Simulation summary

Within PET-MAD, by classical dynamics at 300 K, CoRuP2 in P2_1/m (temperature: 1600) is found to have an α_L(300 K) from MD with a universal MLIP of 13.0 ppm/K.